Computed values

compound & space group & system & theory & BEEF-vdW ensemble spread of the H* binding energy [eV] & standard deviation σ$_{BEEF}$ of the binding energy of adsorbed CH$_3$ [eV] & standard deviation of E$_{ads}$(H) − E$_{ads}$(CH$_3$) over the BEEF-vdW ensemble [eV] \\
\hline
ScRh$_4$In$_4$ & R-3m, #166 & (0001) surface & the study of adsorption in BEEF-vdW (on RPBE's structures) & 0.12 & 0.09 & 0.07 \\